| Formula | Symmetry | System | Theory | Remark | E_surf [J m⁻²] | observed |
|---|---|---|---|---|---|---|
| Ca2BaS3 | P-3m1 | (11-20) slab, film thickness 8.3 Å | PBE+D4 | doubtful: it includes the strain energy of another functional's geometry | 0.82 | - |
| quartz (SiO2) | P3221 | (0001) slab, film thickness 9.1 Å | TPSS | doubtful: it includes the strain energy of another functional's geometry | 2.36 | SiO2 (quartz, P3121): mean surface energy = 0.78 J/m² (powder) |
| CoCu2 | Fm-3m | (110) surface, 9.8 Å film | MEAM (force field) | - | 0.92 | - |
| AlInMgO4 | R3m | (11-20) slab, film thickness 6.6 Å | SevenNet-l3i5 (machine-learned potential) | - | 1.11 | - |
| ordered Zr1.5Ti0.5N | Amm2 | (0 1 0) slab, film thickness 11.5 Å | PET-MAD-S 1.6 (machine-learned potential) | - | 2.34 | - |
| w-BN | P63mc | (10-10) surface, 6.6 Å film | GGA-PBE | doubtful: it includes the strain energy of another functional's geometry | -0.58 | - |
| SiSe2 | I-42d | (1 1 0) slab, film thickness 8.0 Å | r²SCAN | doubtful: it includes the strain energy of another functional's geometry | 0.52 | - |
| β-GaLiO2 | - | (1 0 0) slab, film thickness 8.1 Å | LDA | doubtful: it includes the strain energy of another functional's geometry | 1.74 | - |
| trigonal Te | - | (0001) slab, film thickness 9.9 Å | r²SCAN | - | 0.38 | - |
| AgNaO2 | C2/m | (1 0 0) slab, film thickness 11.2 Å | PBEsol+D3(BJ) | doubtful: it includes the strain energy of another functional's geometry | 0.68 | - |
| NbO2 | C2/m | (1 0 0) slab, film thickness 18.4 Å | MACE-MPA-0 (machine-learned potential) | - | 1.03 | - |
| Ni2Cu3Al5 | Cm | (010) surface, 8.0 Å film | GGA-PBEsol | - | 1.73 | - |
| AlCrTiC | P-3m1 | (10-10) slab, film thickness 7.7 Å | MACE-MPA-0 (machine-learned potential) | - | 2.70 | - |
| In5N2As3 | R3m | (11-20) slab, film thickness 7.9 Å | r²SCAN | doubtful: it includes the strain energy of another functional's geometry | 0.33 | - |
| ordered Mg0.8Zn0.2O | C2/m | (1 0 0) slab, film thickness 4.3 Å | GGA-PBEsol | - | 3.01 | - |
| wurtzite GaN | - | (10-10) slab, film thickness 11.0 Å | Tersoff (force field) | - | 1.83 | - |
| Be3ZnS2Te2 | R3m | (11-20) surface, 9.6 Å film | GGA-PBE | - | 0.28 | - |
| Ga3P2As | P3m1 | (11-20) slab, film thickness 3.9 Å | MS2 | doubtful: it includes the strain energy of another functional's geometry | 0.65 | - |
| marcasite-type CoTe2 | - | (0 1 0) slab, film thickness 6.3 Å | MACE-MPA-0 (machine-learned potential) | - | 0.34 | - |
| CdTi | P4/nmm | (1 0 0) slab, film thickness 7.2 Å | GGA-PBEsol | - | 1.61 | - |
| Al2GaP3 | Imm2 | (0 1 0) slab, film thickness 17.4 Å | PET-OMat-S (machine-learned potential) | - | 0.92 | - |
| ordered ZnS0.25Se0.75 | R3m | (11-20) slab, film thickness 5.9 Å | GGA-PBEsol | - | 0.46 | - |
| Pt2CoFe | Pmmm | (1 1 0) slab, film thickness 4.3 Å | BLYP | doubtful: it includes the strain energy of another functional's geometry | 1.26 | - |
| SiC | R-3m | (11-20) slab, film thickness 13.9 Å | GGA-PBEsol | - | 2.61 | SiC (phase not stated): mean surface energy = 2.8 J/m² (ceramic) |
| CSi3 | P3m1 | (11-20) slab, film thickness 5.1 Å | r²SCAN | - | 1.04 | - |
| ullmannite-type PdSbS | P213 | (001) surface, 9.4 Å film | GGA-PBE | - | 0.42 | - |
| hexagonal MoSi2 | - | (0001) slab, film thickness 13.1 Å | GGA-PBEsol | - | 2.29 | - |
| B20 CoSi | P213 | (0 0 1) slab, film thickness 8.8 Å | GGA-PBE | doubtful: it includes the strain energy of another functional's geometry | 1.90 | - |
| AsP | R3m | (11-20) slab, film thickness 10.9 Å | GGA-PBEsol | - | 0.71 | - |
| CuAu2 | P-3m1 | (0001) slab, film thickness 20.1 Å | PET-MAD-S 1.6 (machine-learned potential) | - | 0.68 | - |
| monoclinic LaTaO4 | P21/c | (001) surface, 7.6 Å film | GGA-PBEsol | doubtful: it includes the strain energy of another functional's geometry | 0.99 | - |
| hexagonal Na3Sb | P63/mmc | (0001) surface, 14.2 Å film | RPBE | doubtful: it includes the strain energy of another functional's geometry | 0.22 | - |